HSE06 run on Mg5S3SeTe (space group Imm2), pressurized to 0.5 GPa finished: calculated band gap = 2.57 eV
HSE06 run on RbCsMgBrCl3 (space group I4mm) finished: lowest optical phonon at the zone centre (negative if imaginary) = 46.08 cm⁻¹
PET-MAD-S 1.6 (machine-learned potential) run on Mg3CdSe2Te2 (space group R3m) finished: lowest optical phonon at the zone centre (negative if imaginary) = 31.90 cm⁻¹
PBEsol run on YZn2Ga2 (space group I4/mmm) finished: lattice constant a = 4.067 Å, lattice constant c = 10.62 Å, density = 6.786 g/cm³, mean distance to the nearest neighbour = 2.565 Å
PBEsol run on BaCaCdS3 (space group Cmcm) finished: volume = 24.9 Å³ per atom
SevenNet-l3i5 (machine-learned potential) run on Ag4SiGeTe6 (space group Cm) finished: formation energy = -0.10 eV per atom
PBEsol run on BaO2 (space group Cmcm) finished: static dielectric constant = 8.3; vs experimental value: BaO2 (I4/mmm): static permittivity 10.7 (298 K, at 2 MHz)
MACE-MPA-0 (machine-learned potential) run on Sc3CoAl3SiGe (space group P-6) finished: transverse speed of sound in a polycrystal = 4.119 km/s, elastic Debye temperature = 532.7 K
SCAN run on Hf2GaN (space group R3m), pressurized to 5 GPa finished: density of states within about 0.2 eV of the Fermi level = 0.313 states/eV per atom, mean Fermi velocity = 5.655 10⁵ m/s
PET-OMat-S+D3(BJ) (machine-learned potential) run on Sb4O2S2TeSe (space group Cm), uniaxially strained by +2% along [010], zero transverse strain finished: lowest optical phonon at the zone centre (negative if imaginary) = 31.06 cm⁻¹
PBEsol run on In2BiTe (space group R-3m) finished: elastic constant C13 = 40.19 GPa, elastic constant C33 = 69.65 GPa, elastic constant C44 = 30.78 GPa, Poisson's ratio (Hill average) = 0.320, longitudinal speed of sound in a polycrystal = 3.094 km/s, transverse speed of sound in a polycrystal = 1.591 km/s
LDA run on B20 CoSi (space group P2_13), uniaxially strained by +1.2% along [110] finished: energy relative to the unstrained cell = 1.532 meV/atom, uniaxial stress, positive in tension = 3.934 GPa